Q: What does r²SCAN+rVV10 give for Sr3Al2P4 (C2/c)?
A: The shear modulus is 34 GPa and the Young's modulus is 86 GPa.

Q: What does DFT (r2SCAN) give for Mg5(AsO4)3F (P63/m)?
A: The shear modulus is 49 GPa and the Young's modulus is 123 GPa.

Q: What does DFT (r2SCAN) give for Gd5Y3O12 (I212121)?
A: The shear modulus is 61 GPa and the Young's modulus is 161 GPa.

Q: What does DFT (r2SCAN) give for Cr3AlC2 (P-6m2)?
A: The shear modulus is 105 GPa and the Young's modulus is 256 GPa.